* C2H12N12O4 (C2/c), at 4 GPa: HSE06+D3 calculated Eg^dir 3.198 eV
* cubic Hf3N4 (I-43d), -1.2% uniaxial strain along [111]: vdW-DF-cx calculated Eg 0.9 eV; vs lab value: unstrained Hf3N4 (cubic (c-Hf3N4), I-43d): band gap 1.8 eV
* Sc3ZrAu2 (P4/mmm): r2SCAN density ρ 8.227 g/cm³, average nearest-neighbor distance ⟨dNN⟩ 2.965 Å, length of lattice vector a 3.338 Å, c 11.23 Å, average nearest-neighbor distance at the 13-coordinate Au site 3.090 Å
* Ta2RuSi2 (P4/mbm): r2SCAN Voigt–Reuss–Hill shear modulus 135.1 GPa, isotropic Young's modulus in the Voigt–Reuss–Hill (VRH) scheme 339.8 GPa, second-order elastic constant C11 429.4 GPa, second-order elastic constant C12 169.6 GPa, second-order elastic constant C13 144.2 GPa, second-order elastic constant C33 346.7 GPa
* Zr2PdCu (P4/mmm): r2SCAN density of states within about 0.2 eV of the Fermi energy 1.036 states/eV per atom, mean Fermi speed 3.276 10⁵ m/s
* Cu2C3S3 (P-1), at 9 GPa: PET-MAD-S 1.6 (machine-learned potential) average volume per atom 12 Å³ per atom
* LiLuTe2 (R-3m): PET-OMAD-S+D3(BJ) (machine-learned potential) formation energy from the elements -1.1 eV/atom
* AuSbO2 (C2/m): r2SCAN harmonic average of the effective mass of holes over crystal directions 1.700 m0
* Zr2MoSb (P4/mmm): r2SCAN formation energy from the elements -0.4 eV/atom
* HfTiVTe6 (P3m1), +1.6% biaxial strain in the (0001) plane, other dimensions held: TM total magnetic moment per atom 0.1 μ_B/atom
* VPt2SSe5 (Cm): rev-vdW-DF2 total magnetic moment per atom 0.1 μ_B/atom
* TiPtGe (P2_1/m): PBEsol density of states within about 0.2 eV of the Fermi energy 0.685 states/eV per atom, Voigt–Reuss–Hill shear modulus 55.74 GPa, isotropic Young's modulus in the Voigt–Reuss–Hill (VRH) scheme 150.7 GPa, isotropic Poisson ratio (VRH) 0.351, isotropic aggregate VP 4.602 km s⁻¹, transverse acoustic velocity vT in polycrystalline form 2.203 km s⁻¹